C-site Cl (next to 6 Ta) in Ta3TiC4 (No. 221) (1 out of 16) was studied in DFT (PBEsol) (remark: doubtful), where its energy of substitution equals 3.27 eV. Te-site P (site 2 of 2) in Cd6SSe3Te2 (No. 156) (1 out of 6) was studied in DFT (r2SCAN) (remark: doubtful), where its energy of substitution equals 1.46 eV.